Q: What does RPBE//rev-vdW-DF2 give for the reaction cyclo[C(C(C)(CH3))CCC(C)CHCH]* → CH3C(C)C(CC)CHCHCC* on Ru(0001) (remark: not checked against measurements)?
A: The energy change of the surface reaction, each species adsorbed on its own is 0.25 eV.